Simulation summary

1. CaBi2O6 [P-31m]: PET-OMat-S (machine-learned potential) isotropic shear modulus μ (Hill approximation) 36.92 GPa, polycrystalline Young's modulus (Hill) 95.78 GPa, single-crystal elastic constant C11 174.3 GPa, single-crystal elastic constant C12 86.82 GPa, single-crystal elastic constant C13 44.87 GPa, single-crystal elastic constant C33 81.19 GPa
2. Ba4ClF7 [Pm]: PET-MAD-S 1.6 (machine-learned potential) isotropic shear modulus μ (Hill approximation) 9.79 GPa, polycrystalline Young's modulus (Hill) 26.79 GPa, isotropic Poisson ratio (VRH) 0.368, longitudinal sound speed in the polycrystalline material 3.119 km/s, transverse elastic wave velocity in the polycrystal 1.423 km/s, Debye temperature from elastic constants 174.4 K
3. Ba5P4 [Cmce], biaxially strained by +3% in the (001) plane: GGA-PBEsol (remark: without LO-TO splitting) top zone-centre optical mode 367 1/cm
4. P2Te5 [Fdd2]: r²SCAN (remark: doubtful: it relaxed to a cell whose proportions differ from the given one's by over 8%) V/N 43 Å³/atom